Computed values

low-density amorphous InGaZnO4 (4.75 g/cm³), Ga atom (bonded to 4 O at 1.77 to 1.89 Å), pristine, quenched model 3 by r2SCAN with semicore states (remark: such values missed their lab check; a learned potential made the glass) => quadrupole interaction constant C_Q of the ⁷¹Ga nucleus -24.1 MHz